According to r2SCAN+U, scaled to measurement, monoclinic Tl₂CdZnF₆ (P2/c) has a photoluminescence (PL) emission energy of divalent manganese from r2SCAN with a Hubbard U correction of 2.03 eV.
At the r2SCAN+U, scaled to measurement level, monoclinic Mg₂CdS₃ (C2/m) (ion: Mn2+, site: Cd) shows a photoluminescence (PL) emission energy of divalent manganese from r2SCAN with a Hubbard U correction of 1.93 eV.
At the r2SCAN+U, scaled to measurement level, monoclinic CaTe₂O₅ (P2₁/c) shows a photoluminescence (PL) emission energy of divalent manganese from r2SCAN with a Hubbard U correction of 2.05 eV.
At the r2SCAN+U, scaled to measurement level, olivine-type Mg₂SiS₄ (Pnma) shows a photoluminescence (PL) emission energy of divalent manganese from r2SCAN with a Hubbard U correction of 1.80 eV.
At the r2SCAN+U, scaled to measurement level, MgF2 (Fd-3m) shows a photoluminescence (PL) emission energy of divalent manganese from r2SCAN with a Hubbard U correction of 2.38 eV.
At the r2SCAN+U, scaled to measurement level, cubic Ca₃Mg₃Te₂O₁₂ (Ia3̄d) shows a photoluminescence (PL) emission energy of divalent manganese from r2SCAN with a Hubbard U correction of 2.25 eV.
At the r2SCAN+U, scaled to measurement level, orthorhombic SrSnO3 (Pnma) (ion: Mn2+, site: Sr) shows a photoluminescence (PL) emission energy of divalent manganese from r2SCAN with a Hubbard U correction of 2.07 eV.
At the r2SCAN+U, scaled to measurement level, orthorhombic BaCaGa₄O₈ (Imm2) shows a photoluminescence (PL) emission energy of divalent manganese from r2SCAN with a Hubbard U correction of 1.80 eV.
At the r2SCAN+U, scaled to measurement level, monoclinic SrZnAlF₇ (C2/c) (ion: Mn2+) shows a photoluminescence (PL) emission energy of divalent manganese from r2SCAN with a Hubbard U correction of 2.32 eV.
At the r2SCAN+U, scaled to measurement level, monoclinic CaHfSiO₅ (C2/c) shows a photoluminescence (PL) emission energy of divalent manganese from r2SCAN with a Hubbard U correction of 1.99 eV.
According to r2SCAN+U, scaled to measurement, monoclinic LuZnBe(PO₄)F₄ (Cm) has a photoluminescence (PL) emission energy of divalent manganese from r2SCAN with a Hubbard U correction of 2.00 eV.
According to r2SCAN+U, scaled to measurement, MgBeAlF7 (P21/c) has a photoluminescence (PL) emission energy of divalent manganese from r2SCAN with a Hubbard U correction of 2.42 eV.